{"compound": "Ta2GeC", "space_group": "P-4m2", "method": "SCAN", "computed band gap [eV]": 0.0}
{"compound": "Sn₄PbGeTe₆", "space_group": "C2/m", "method": "DFT (PBEsol)", "computed Eg^dir [eV]": 0.153}
{"compound": "TiCoNiSi₆", "space_group": "P3m1", "system": "+2% [11̄00] uniaxial strain", "method": "AM05", "E_strained − E_unstrained [meV per atom]": 2.233, "uniaxial stress σ (positive in tension) [GPa]": 2.858}
{"compound": "LaGa₂", "space_group": "P6/mmm", "method": "DFT (PBE)", "density of states within about 0.2 eV of the Fermi energy [states/eV per atom]": 0.536, "mean carrier speed at the Fermi energy [10⁵ m/s]": 4.705}
{"compound": "ordered Hg₁.₅Zn₁.₅P₂", "space_group": "P4̄3m", "method": "DFT (PBE)", "mass density [g/cm3]": 7.002, "nearest-neighbor distance averaged over all atoms [Å]": 2.583, "cell parameter a [Å]": 6.024, "mean distance d_avg of the 4 nearest atoms from the Hg site [Å]": 2.744}
{"compound": "GeBi₃SbTe₇", "space_group": "P3m1", "system": "under biaxial strain of -3% in the (0001) plane", "method": "optB86b-vdW", "computed Eg^dir [eV]": 0.492}
{"compound": "PbZnTe₂", "space_group": "R3̄m", "method": "TPSS", "density of states within about 0.2 eV of the Fermi energy [states/eV per atom]": 0.142}
{"compound": "Cs6CdZnBr10", "space_group": "I-42m", "method": "PET-OMAD-S (machine-learned potential)", "Hill shear modulus [GPa]": 6.16, "E_Hill [GPa]": 15.57, "stiffness matrix element C11 [GPa]": 15.78, "stiffness matrix element C12 [GPa]": 6.95, "stiffness matrix element C13 [GPa]": 9.18, "stiffness matrix element C33 [GPa]": 17.72}
{"compound": "W3Re", "space_group": "Immm", "system": "+1.6% uniaxial strain along [010]", "method": "EAM (force field)", "E_strained − E_unstrained [meV per atom]": 4.778, "uniaxial stress σ (positive in tension) [GPa]": 6.367}
{"compound": "PbSi₂C₂Sn", "space_group": "Imm2", "method": "DFT (r2SCAN)", "density of states within about 0.2 eV of the Fermi energy [states/eV per atom]": 0.175}
{"compound": "NbMo₃As₄", "space_group": "Pm", "system": "under biaxial strain of +1% in the (001) plane, other dimensions fixed", "method": "PET-MAD-S 1.6 (machine-learned potential)", "E_strained − E_unstrained [meV per atom]": 2.956, "direction-averaged in-plane stress σip (positive for tension) [GPa]": 2.776}
{"compound": "La3SiI5", "space_group": "P-1", "method": "DFT (PBEsol)", "heat of formation [eV atom⁻¹]": -1.5}